* Tl2OsCl3Br3 [Fmm2, No. 42]: HSE06 maximum local spin moment 1.573 μB